First-principles data

CaF2 (space group Fm-3m), interstitial Ta; DD-RSH-CAM (remark: a lower state may be missing; spin-orbit coupling matters here, and is left out; less sure for a partly filled d or f shell; the host's gap may be too wide; this method missed its lab check); (0/1+) CTL above the VBM 11.05 eV; (0/1+) CTL below the CBM 2.29 eV; (1−/0) CTL above the VBM 11.35 eV; (1−/0) CTL below the CBM 2.00 eV
diamond cubic Si (space group Fd-3m), Ta on Si's site, in its lowest form at each charge; DFT-r2SCAN; algebraically smallest eigenvalue of Pij, the elastic dipole tensor, in the +1 charge state with EF at the valence-band edge (positive if the crystal expands) -10.5 eV; P2 (principal elastic dipole components ordered P1 ≤ P2 ≤ P3, positive = expansive), q = +1, EF = E_VBM 6.3 eV; maximum principal elastic dipole, charge +1, EF − E_VBM = 0 (positive for expansion) 6.3 eV